Simulation summary

Within r²SCAN on HSE06 geometries, the In_Hf defect in hafnium oxide (Pca2_1) (charge 0, spin 1/2, about C1 symmetry, nucleus: O with 3 Hf at 2.05 to 2.15 Å, 4.92 Å from the atom with the most spin) (remark: a lower, rearranged state exists; the electron may be partly the host's own) is found to have an oxygen-17 quadrupole coupling constant (QCC) of 0.95 MHz and a Voronoi spin population of the atom of 0.037 electrons.